DFT results

EuO in Fm-3m, +1% uniaxial strain along [111], other dimensions held / PBE+U (remark: doubtful: the result may owe much to the strain of another method's geometry) / mean density of states in a window of roughly ±0.2 eV centred on EF: 0.127 states/eV per atom / spin polarization near the Fermi level: 99.88 %
ThCr2Si2-type LaCo2P2 in I4/mmm / r2SCAN / mean density of states in a window of roughly ±0.2 eV centred on EF: 0.783 states/eV per atom
Zn3Pt3Si2 in Pmmm, 8 GPa / revPBE (remark: doubtful: the k-mesh, or the interpolation on it, may be too coarse) / mean density of states in a window of roughly ±0.2 eV centred on EF: 0.274 states/eV per atom
tetragonal molybdenum dioxide / r2SCAN / mean density of states in a window of roughly ±0.2 eV centred on EF: 0.196 states/eV per atom / spin polarization near the Fermi level: 100 % / max. atomic spin moment ms: 1.190 μB
La2Pd2Cd in P4/mbm / rSCAN (remark: doubtful) / mean density of states in a window of roughly ±0.2 eV centred on EF: 0.666 states/eV per atom
Au2Ga2SSe3 in P3m1 / PBE+D3(BJ) / mean density of states in a window of roughly ±0.2 eV centred on EF: 0.566 states/eV per atom
PtPdNi2Si4 in Pm / PBEsol / mean density of states in a window of roughly ±0.2 eV centred on EF: 0.241 states/eV per atom
ordered Mo0.5W0.5N in P-6m2, under biaxial strain of +2.4% in the (10-10) plane / PBE / mean density of states in a window of roughly ±0.2 eV centred on EF: 0.568 states/eV per atom